Co3AsO6 (No. 146)
functional: r²SCAN+U
volume: 9.6 Å³ per atom

CaBe(CO3)2 (No. 15)
functional: DFT-HSE06
computed band gap Eg: 6.98 eV

Fe3Al (Fm-3m), (331) surface
functional: DFT-r2SCAN
E_vac − EF: 4.33 eV

V2CoRu3GeAs (No. 25)
functional: DFT-PBEsol
net magnetic moment μ: 0.50 μB/atom

beta-Nb2C (No. 162), (20-21) slab
functional: DFT-r2SCAN
γ_surf: 2.96 J/m^2

Cu3BO3 (No. 155)
functional: r²SCAN+rVV10
net magnetic moment μ: 0.00 μB/atom

intermetallic ScAuSn4 (No. 160)
functional: DFT-PBEsol
shear modulus of elasticity: 25 GPa
modulus of elasticity in tension: 65 GPa

beryllium manganese oxide (BeMnO2) (No. 33)
functional: r²SCAN+U
site magnetic moment (max.): 4.00 μ_B
magnetic polarization J: 0.00 T
energy by which FM order is favored over the best competing order: -151 meV per magnetic atom

BaTi(BO3)2 (No. 176)
functional: DFT-HSE06
computed band gap Eg: 4.18 eV

Cs2BaI4 (I-42d)
functional: DFT-HSE06
computed band gap Eg: 4.63 eV

LaNi6Si4 (P-6m2)
functional: DFT-r2SCAN
computed band gap Eg: 0.00 eV

titanium silicide (Ti2Si) (No. 194)
functional: DFT-r2SCAN
remark: the magnetic order is undecided
net magnetic moment μ: 0.00 μB/atom

La4SbO4I (No. 12)
functional: r²SCAN+D4
volume: 22.6 Å³ per atom

potassium magnesium phosphide (KMgP) (No. 129)
functional: r²SCAN+rVV10
bulk modulus B: 35 GPa

TiVN2 (Pmmn)
functional: DFT-r2SCAN
net magnetic moment μ: 0.00 μB/atom

iridium vanadium oxide (IrV2O5) (No. 6)
functional: r²SCAN+U
remark: the magnetic order is undecided
site magnetic moment (max.): 0.88 μ_B
magnetic polarization J: 0.06 T
abs((N_↑ − N_↓)/(N_↑ + N_↓)) at EF: 5 %
energy by which FM order is favored over the best competing order: -1 meV per magnetic atom

intermetallic TaPtCu (No. 62), (001) slab
functional: DFT-r2SCAN
E_vac − EF: 3.93 eV

titanium indium carbide (TiIn2C) (No. 129)
functional: DFT-r2SCAN
density: 6.56 g/cm^3
formation energy with respect to competing phases: 181 meV per atom
cohesive energy Ec: 4.58 eV/atom
total DOS at the Fermi energy: 0.34 per eV per atom

manganese iron fluoride (Mn2FeF6) (No. 136)
functional: DFT-r2SCAN
net magnetic moment μ: 0.00 μB/atom

chromium zirconium oxide (Cr2ZrO4) (No. 88)
functional: r²SCAN+U
bulk modulus B: 204 GPa

iron beryllium boride (Fe8BeB15) (No. 1)
functional: DFT-r2SCAN
remark: the magnetic order is undecided
net magnetic moment μ: 0.03 μB/atom

intermetallic Sc2OsCd (No. 123)
functional: r²SCAN+rVV10
volume: 19.0 Å³ per atom

lanthanum scandium hafnium oxide (LaScHfO5) (No. 43)
functional: DFT-r2SCAN
density: 6.79 g/cm^3
formation energy with respect to competing phases: 45 meV per atom
cohesive energy Ec: 7.37 eV/atom

V2OS3 (No. 6)
functional: r²SCAN+rVV10
E_f: -1.42 eV/atom